Calculated properties

vdW-DF predicts that Ge$_3$Bi$_2$Te$_6$ [R3m] (at 0.5 GPa) (remark: doubtful: the average over energy may be far from the value at the Fermi level itself, and can even change the other way) has a D(E) averaged from about 0.4 eV below to about 0.4 eV above E$_F$ of 0.278 states/eV per atom.
r2SCAN gives YIrAgAl5 [C2/m] (-2% uniaxial strain along [010]) a D(E) averaged from about 0.4 eV below to about 0.4 eV above E$_F$ of 0.312 states/eV per atom, an elastic strain energy of 2.985 meV per atom and a uniaxial stress (tension positive) of -2.777 GPa.
PBEsol predicts that Co$_6$Pd$_2$SiGe$_3$ [P3m1] (fixed Co$_6$Ni$_2$SiGe$_3$ cell) has a D(E) averaged from about 0.4 eV below to about 0.4 eV above E$_F$ of 0.867 states/eV per atom.
GFN1-xTB (tight binding) predicts that WNbSSe$_3$ [C2/m] has a D(E) averaged from about 0.4 eV below to about 0.4 eV above E$_F$ of 0.837 states/eV per atom.
optB86b-vdW predicts that Ti$_2$Ag [Cmmm] has a D(E) averaged from about 0.4 eV below to about 0.4 eV above E$_F$ of 1.533 states/eV per atom, a spin polarization around the Fermi energy of 4.08 % and a maximum local spin moment of 0.384 μ_B.
r2SCAN predicts that HfZr3Zn8 [P3m1] has a D(E) averaged from about 0.4 eV below to about 0.4 eV above E$_F$ of 0.897 states/eV per atom.
SCAN predicts that NiBi$_2$O$_6$ [Pnnm] has a D(E) averaged from about 0.4 eV below to about 0.4 eV above E$_F$ of 0.266 states/eV per atom.
HSE06 gives Ta$_2$Mn$_2$FeAl [Cmcm] a D(E) averaged from about 0.4 eV below to about 0.4 eV above E$_F$ of 0.478 states/eV per atom, a spin polarization around the Fermi energy of -19.17 % and a maximum local spin moment of 2.826 μ_B.
PBEsol predicts that TaW$_4$MoN$_6$ [P3m1] has a D(E) averaged from about 0.4 eV below to about 0.4 eV above E$_F$ of 0.663 states/eV per atom.
HSE06 predicts that CoAg$_4$Cu$_3$ [Pm] has a D(E) averaged from about 0.4 eV below to about 0.4 eV above E$_F$ of 0.259 states/eV per atom and a maximum local spin moment of 2.043 μ_B.
LDA gives ScAg2O4 [I41/a] (-1.5% uniaxial strain along [001]) (remark: doubtful: the average over energy may be far from the value at the Fermi level itself, and can even change the other way) a D(E) averaged from about 0.4 eV below to about 0.4 eV above E$_F$ of 0.507 states/eV per atom.
HSE06 gives Mn$_3$Co$_2$PtCu$_2$ [Fmm2] (remark: doubtful: the cells may be in different spin or electronic states, so their differences needn't come from the stated change) a D(E) averaged from about 0.4 eV below to about 0.4 eV above E$_F$ of 0.379 states/eV per atom and a maximum local spin moment of 4.062 μ_B.
PBEsol gives Pt$_5$NiSb [P4/mmm] a D(E) averaged from about 0.4 eV below to about 0.4 eV above E$_F$ of 1.065 states/eV per atom, a maximum local spin moment of 0.625 μ_B and an orbital contribution to the magnetic moment of the most magnetic element of -0.013 μ_B.
r²SCAN+D3(BJ) predicts that NbMoSe$_4$ [R3m] (at 4 GPa) has a D(E) averaged from about 0.4 eV below to about 0.4 eV above E$_F$ of 0.365 states/eV per atom.
optPBE-vdW gives NbWCo10 [P312] (at 1.5 GPa) a D(E) averaged from about 0.4 eV below to about 0.4 eV above E$_F$ of 1.358 states/eV per atom, a spin polarization around the Fermi energy of -33.05 % and a maximum local spin moment of 1.102 μ_B.
r2SCAN predicts that MgSc$_5$Ni$_3$Ag$_3$ [Imm2] has a D(E) averaged from about 0.4 eV below to about 0.4 eV above E$_F$ of 0.646 states/eV per atom.